Calculated properties

chalcopyrite ZnSiAs₂
functional: G₀W₀@r2SCAN
calculated excess of the least direct gap over the band gap by G0W0, before the exciton: 0.00 eV

Mg2HgZnS4 in Pmn21
functional: G₀W₀@r2SCAN
calculated excess of the least direct gap over the band gap by G0W0, before the exciton: 0.00 eV

zircon-type ZrSiO₄
functional: G₀W₀@r2SCAN
calculated excess of the least direct gap over the band gap by G0W0, before the exciton: 0.28 eV

Sc2GeTe4 in C2/m
functional: G₀W₀@r2SCAN
calculated excess of the least direct gap over the band gap by G0W0, before the exciton: 0.40 eV

wurtzite-derived orthorhombic ZnSnN₂ in Pna2₁
functional: G₀W₀@r2SCAN
calculated excess of the least direct gap over the band gap by G0W0, before the exciton: 0.00 eV

monoclinic CsNbSBr₄ in C2
functional: G₀W₀@r2SCAN
calculated excess of the least direct gap over the band gap by G0W0, before the exciton: 0.07 eV

orthorhombic Li₂SiO₃ in Cmc2₁
functional: G₀W₀@r2SCAN
calculated excess of the least direct gap over the band gap by G0W0, before the exciton: 0.36 eV

Ba2Sc2O5 in Pbam
functional: G₀W₀@r2SCAN
calculated excess of the least direct gap over the band gap by G0W0, before the exciton: 0.13 eV